{"formula": "In2Au8Cu", "sg": "C2/m", "xc": "DFT (r2SCAN)", "N(E_F) with SOC [per eV per atom]": 0.27}
{"formula": "W3Sc2Si4", "sg": "Pnma", "xc": "DFT (r2SCAN)", "N(E_F) with SOC [per eV per atom]": 0.29, "E_coh (SOC) [eV/atom]": 6.07}